- disordered RuO2 layer on Ru(0001), with 3.8 OH per nm² (a model of ruthenium's native oxide), reaction Ru(chd)(CO)3 → Ru(chd)(CO)2* + CO (Ru(chd)(CO)3 = tricarbonyl(1,3-cyclohexadiene)ruthenium), 1.57 nm² cell: r2SCAN+rVV10 (remark: one patch of a glass that a learned potential made; other bonds change too) length of the new Ru-O bond in the product 1.91 Å
- unpassivated a-HfO₂ slab without adsorbates, reaction Ru(dmbd)(CO)3 → Ru(dmbd)(CO)2* + CO (Ru(dmbd)(CO)3 = tricarbonyl(2,3-dimethylbutadiene)ruthenium), 1.19 nm² cell: r2SCAN+rVV10 (remark: one patch of a glass that a learned potential made) length of the new Ru-O bond in the product 2.15 Å
- amorphous InGaZnO4 with 6.9 OH per nm², reaction Ru(PhEt)(Et-chd) → Ru(PhEt)* + Et-chd (Ru(PhEt)(Et-chd) = (1-ethyl-1,4-cyclohexadiene)(ethylbenzene)ruthenium), 1.16 nm² cell: r2SCAN+rVV10 (remark: one patch of a glass that a learned potential made; the slab has a lower form) length of the new Ru-O bond in the product 1.94 Å